Simulation summary

MoN2 (space group P63/mmc), at 15 GPa / PET-OMat-S+D3(BJ) (machine-learned potential) / volume: 9.0 Å³ per atom
MgPbSn4Se6 (space group P2/m, monoclinic), [001]–[010] shear strain: +3.6% / LDA / energy relative to the unstrained cell: 4.809 meV/atom / shear stress: 1.700 GPa
LuScCu2O4 (space group P-3m1, trigonal) / r²SCAN / volume: 13.6 Å³ per atom
K2AgSbO4 (space group I-4, tetragonal), (001) in-plane biaxial strain of +2% / PBEsol (remark: doubtful) / mean electronic relative permittivity: 3.895 / long-wavelength refractive index (mean over directions): 1.974
Sr2LaTaO6 (space group R-3, rhombohedral) / r²SCAN / mean electron effective mass: 0.72 electron masses
NiIn2 (space group Fm-3m, cubic), (001) in-plane biaxial strain of +2%, no out-of-plane cell relaxation / PBEsol+DMFT / largest lasting moment of a d shell in the paramagnet: 0.044 μB / largest instantaneous moment of a d shell: 0.954 μB / mass enhancement of the quasiparticles: 1.165
BaSr3Sn4O12 (space group P4/mmm, tetragonal) / PBEsol (remark: without LO-TO splitting) / highest zone-center phonon frequency: 772 cm⁻¹
BaPdF6 (space group Fm-3m) / HSE06 / elastic constant C44: 4.94 GPa / Poisson's ratio (Hill average): 0.345